Calculated properties

## L10 PdPt
rSCAN results
remark: doubtful: it includes the strain energy of another functional's geometry
energy of mixing from Pt and Pd in the Fm-3m structure: -30.65 meV/atom